Computed values

r²SCAN+rVV10 predicts that orthorhombic KAg2AsSe4 (I222) has a net spin moment of 0.00 μB per atom.
r2SCAN meta-GGA gives tetragonal ScCu3 (I4/mmm) a density of 7.03 g/cc, a formation energy ΔEcp relative to the most competing phases of 71 meV/atom and a DOS at the Fermi level of 0.38 per eV per atom.
r²SCAN+rVV10 gives Er2Mg3In3 (Pmmm) an elongation of the equilibrium morphology of 1.02, an ECS flatness of 1.06, an area-averaged γ of the equilibrium crystal shape (ECS) of 1.21 J/m2, a formation energy E_f of 5 nm NPs of -0.191 eV atom⁻¹ and a Wadell sphericity of the Wulff polyhedron of 0.95.
r2SCAN meta-GGA gives tetragonal SmTiPt6 (P4/mmm) a formation enthalpy of -0.96 eV atom⁻¹.